Calculations on an O vacancy with added H near the interface of amorphous La2O3 on amorphous SiO2 (1.6 Å into the amorphous SiO2 from interface 1) with HSE (remark: one site in one model; a metastable level; this method missed its lab check) yield a thermodynamic transition level ε(0/-1) relative to the valence band maximum of amorphous La$_2$O$_3$ of 2.81 eV.